Simulation summary

| compound | symmetry | case | functional | remark | surface energy [J/m²] |
|---|---|---|---|---|---|
| LaOH(110) | F-43m, no. 216 | film 7.9 angstroms in thickness | HSE12s | doubtful: it includes the strain energy of another functional's geometry | 0.76 |
| Zn2PAt(110) | I-42d, no. 122 | film 4.2 angstroms in thickness | PET-MAD-S 1.6 (machine-learned potential) | - | 0.37 |
| MgAg8In2(100) | C2/m, no. 12 | film 21.5 angstroms in thickness | OFR2 | doubtful: it includes the strain energy of another functional's geometry | 0.90 |
| V2CSn MAX phase | P63/mmc | (11-20) surface, 6.2 Å film | rev-vdW-DF2 | doubtful: it includes the strain energy of another functional's geometry | 2.15 |
| Mg8LaSb6 | R-3 | (11-20) surface, 8.1 Å film | r2SCAN | - | 0.73 |
| KHBr2 | I4/mcm | (100) surface, 7.3 Å film | LDA | doubtful: it includes the strain energy of another functional's geometry | 0.16 |
| GaAl3N2P2(11-20) | P3m1, no. 156 | film 5.2 angstroms in thickness | PET-OMAD-S (machine-learned potential) | - | 0.84 |
| YScIr(010) | Pnma, no. 62 | film 12.7 angstroms in thickness | MS-B86bl | doubtful: it includes the strain energy of another functional's geometry | 1.22 |
| HfPt7(100) | I4/mmm, no. 139 | film 9.9 angstroms in thickness | r2SCAN | - | 2.17 |
| GaNbO4 (gallium niobate) | P2/c, no. 13 | (010) facet, film 16.7 angstroms in thickness | WC | doubtful: it includes the strain energy of another functional's geometry | 1.30 |
| tetragonal strontium ferromolybdate(100) | I4/m, no. 87 | film 8.3 angstroms in thickness | r2SCAN | doubtful | 1.21 |
| BaNbRhAs2 | I-4m2 | (100) surface, 6.1 Å film | PBEsol | - | 1.36 |
| Fr2RbLuF6(110) | Fm-3m, no. 225 | film 13.6 angstroms in thickness | PET-MAD-S 1.6 (machine-learned potential) | - | 0.29 |
| TiSiO4 (titanium orthosilicate) | P6_3mc, no. 186 | (10-10) facet, film 4.8 angstroms in thickness | PBEsol | - | 1.26 |
| In2GaP2Sb(100) | I-4m2, no. 119 | film 6.3 angstroms in thickness | r2SCAN | - | 0.62 |
| Pb5S3Se2(110) | I4/mmm, no. 139 | film 9.0 angstroms in thickness | PBEsol | - | 0.30 |